First-principles data

| Crystal | Symmetry | Case | Functional | Theoretical E$_{g}$ [eV] |
|---|---|---|---|---|
| AsOF | P2$_{1}$ | +0.5% isotropic strain within the (010) plane | HSE06+D3(BJ) | 5.08 |